DFT results

With r2SCAN meta-GGA, we obtain for In3BiS2SeTe3 [Imm2] a near-Fermi-level density of states (DOS, window half-width ≈ 0.4 eV) of 0.372 states/eV per atom.
Calculations on Mn3 Nb1 Ti2 [P4/mmm] with vdW-DF yield a near-Fermi-level density of states (DOS, window half-width ≈ 0.4 eV) of 0.890 states/eV per atom, an electron spin polarization in an energy window around EF of -35.32 % and a highest spin magnetic moment among all atomic sites of 1.595 Bohr magnetons.
Calculations on the (110) surface of NiAu4Cu5 [P4/mmm] (4.1 Å film) with optPBE-vdW yield a near-Fermi-level density of states (DOS, window half-width ≈ 0.2 eV) of 0.586 states/eV per atom.
Calculations on As2 Ca1 Rh1 Ru1 [I-4m2] with PET-OMAD-S (machine-learned potential) (remark: doubtful: it relaxed to a cell whose proportions differ from the given one's by over 8%) yield a bulk modulus B of 99 GPa.
Measurements on Ga (Cmce) find a work function of 4.36 eV. With MVS, we obtain for the (110) surface plane of Ga-III [I4/mmm] (14.0 Å film) (remark: doubtful: the run may have ended in a false, metastable or unconverged electronic or spin state) a work function of 4.5 eV.
With MGGAC, we obtain for C substituting for N (site 3 of 4) in NbW3Al2N6 [R3] (5.56% C) (remark: doubtful: the cells may differ in a second way, such as a distortion that only some of them made, so their differences needn't come from the stated change) a near-Fermi-level density of states (DOS, window half-width ≈ 0.4 eV) of 0.232 states/eV per atom.
Calculations on a Sb_Sn center (site 3 of 5) in Ge1 Si6 Sn5 [Cm] (1 in 15) with r2SCAN meta-GGA yield a lattice parameter a of 11.61 Å, a unit-cell edge length b of 4.194 Å, a c of 13.82 Å, an average bond length at the dopant site (4 nearest neighbors) of 2.708 Å and a relative variation of the volume per atom of 0.192 %.
Calculations on the (100) surface plane of Mn1 Ru1 Sc1 Si2 [I-4m2] (7.7 Å film) with r²SCAN+rVV10 (remark: doubtful: it includes the strain energy of another functional's geometry) yield a γ_surf of 2.4 J m⁻².